Simulation summary

| Compound | Case | Theory | Remark | Zn 2p3/2 binding energy (referenced to the vacuum level of the adsorbate-free surface, calibrated to one measured line) [eV] |
|---|---|---|---|---|
| hydroxyl-covered wurtzite-type ZnO(0001) bearing 5.6 bridge-bonded OH groups per square nanometer | Zn atom (in C2H5OZn; bonded to O, and to 2 O of the surface) of the adsorbed product of the step O-ZnEt* + H2O2 → O-Zn(OEt)* + H2O (earlier: ZnEt2 binds at O-H and loses Et as C2H6), adsorbate coverage of 0.92 per nm² | PBEsol ΔSCF on r2SCAN+rVV10 geometries | its lab check passed, but had no case like this; the slab has an unscreened polarization field; the slab's own field lowers the top's lines by roughly 0.2 eV against the substrate's; its calibration, in a metal, may not carry over; the product may have lower forms | 1024.46 |